According to r2SCAN, Eu3Ge5 (space group P-62m) has a formation energy of -0.67 eV per atom.
According to r2SCAN, KVN2 (space group #61) has a formation energy of -0.95 eV per atom.
At the r2SCAN+D4 level, PrUTe6 (space group Amm2) shows a formation energy of -1.01 eV per atom.
At the r2SCAN level, Zr3As2 (space group Pnma) shows a formation energy of -1.20 eV per atom.
At the r2SCAN level, Ta5Pt (space group #12) shows a formation energy of -0.30 eV per atom.
At the r2SCAN level, NaNi16Pd16Si32 (space group #8) (spin polarization neglected) shows a formation energy of -0.40 eV per atom.
At the r2SCAN+U level, Ba7Cu24ScO32 (space group #8) shows a formation energy of -1.35 eV per atom.
Experiment gives Ni3Sb (δ, Pmmn) a formation enthalpy of -75.3 kJ/mol. At the r2SCAN level, Ni3Sb (space group Pm-3m) shows a formation energy of -0.09 eV per atom.